Computed values

With HSE06 hybrid DFT, we obtain for the Li_Zn defect in B2 ZnYb [Pm-3m] (1 in 16) a substitutional energy of 0.44 eV.
Calculations on monoclinic Sc2NO [C2/c] with HISS yield a calculated band-gap energy of 0.00 eV.